strontium calcium telluride SrCa2Te3 [Immm, No. 71], Sr_i, at the chemical potential limit most favorable to the defect by r2SCAN+rVV10 with HSE06 band edges (remark: further charges may be stable) => defect formation energy at the valence band maximum (q = +2) -0.79 eV, defect formation energy at the valence band maximum (q = +1) 1.39 eV, defect formation energy at the valence band maximum (q = 0) 3.68 eV
barium strontium oxide Ba3Sr4O7 [Immm, No. 71], La_Ba, 2a (0, 0, 0), allowed μ_i giving the lowest defect ΔH_f by r2SCAN with HSE06 band edges (remark: further charges may be stable) => defect formation energy at the valence band maximum (q = +1) -3.68 eV, defect formation energy at the valence band maximum (q = 0) 0.17 eV
HfTiO4 [P2/c], Ti on Hf's site, in the growth that favours it most by r2SCAN with HSE06 band edges => defect formation energy at the valence band maximum (q = 0) 0.85 eV, defect formation energy at the valence band maximum (q = -1) 4.48 eV
monoclinic rubidium tantalate, Hf_Ta, Wyck. 4h, x/a = 0, y/b = 0.19, z/c = 0.5, allowed chemical potentials that minimize the defect's E_f by r2SCAN with HSE06 band edges => defect formation energy at the valence band maximum (q = 0) 1.47 eV, defect formation energy at the valence band maximum (q = -1) 2.64 eV
barium platinum oxide Ba5Pt2O9 [P321, No. 150], Ba_i, at the chemical potential limit most favorable to the defect by r2SCAN with HSE06 band edges (remark: further charges may be stable) => defect formation energy at the valence band maximum (q = +2) 1.60 eV, defect formation energy at the valence band maximum (q = +1) 3.66 eV, defect formation energy at the valence band maximum (q = 0) 5.38 eV
Mg5(BO3)3F [Pnma], S on F's site, in the growth that favours it most by r2SCAN with HSE06 band edges => defect formation energy at the valence band maximum (q = +2) -0.11 eV
thallium vanadium selenide Tl3VSe4 [I-43m, No. 217], Br_Se, at the chemical potential limit most favorable to the defect by r2SCAN+rVV10 with HSE06 band edges (remark: further charges may be stable) => defect formation energy at the valence band maximum (q = -1) 2.46 eV
Sr2SnO4 [Cmce], Gd on Sr's site, in the growth that favours it most by r2SCAN with HSE06 band edges => defect formation energy at the valence band maximum (q = +1) -2.46 eV, defect formation energy at the valence band maximum (q = 0) 2.13 eV
rhombohedral YOF [R-3m], interstitial W, in the growth that favours it most by r2SCAN with HSE06 band edges (remark: further charges may be stable) => defect formation energy at the valence band maximum (q = +6) -9.35 eV, defect formation energy at the valence band maximum (q = +5) -7.72 eV, defect formation energy at the valence band maximum (q = +4) -6.17 eV, defect formation energy at the valence band maximum (q = +3) -3.83 eV, defect formation energy at the valence band maximum (q = +2) -1.22 eV, defect formation energy at the valence band maximum (q = +1) 3.19 eV
epsilon-Bi2O3 [Pccn], Fe on Bi's site, in the growth that favours it most by r2SCAN with HSE06 band edges => defect formation energy at the valence band maximum (q = +2) -0.78 eV, defect formation energy at the valence band maximum (q = +1) 0.15 eV
barium zirconium titanium oxide Ba2ZrTiO6 [Fm-3m, No. 225], N_O, at the chemical potential limit most favorable to the defect by r2SCAN with HSE06 band edges => defect formation energy at the valence band maximum (q = +3) -2.02 eV, defect formation energy at the valence band maximum (q = +2) -0.78 eV
sodium silver zinc fluoride NaAgZnF4 [Imma, No. 74], Zn_Na, at the chemical potential limit most favorable to the defect by r2SCAN with HSE06 band edges (remark: further charges may be stable) => defect formation energy at the valence band maximum (q = +1) -1.12 eV
YVO4 (yttrium orthovanadate) [Cmcm, No. 63], Mo_V, at the chemical potential limit most favorable to the defect by r2SCAN with HSE06 band edges (remark: further charges may be stable) => defect formation energy at the valence band maximum (q = +1) -2.92 eV, defect formation energy at the valence band maximum (q = -1) 6.13 eV
BaSi2O2N2 [Pbcn], V on Si's site, in the growth that favours it most by r2SCAN with HSE06 band edges => defect formation energy at the valence band maximum (q = +1) -0.83 eV
Lu3Ga5O12 garnet, Mn_Ga, position 24d, fractional coordinates 0.38, 0, 0.25, growth limit with the lowest E_form for this defect by r2SCAN with HSE06 band edges => defect formation energy at the valence band maximum (q = 0) 1.10 eV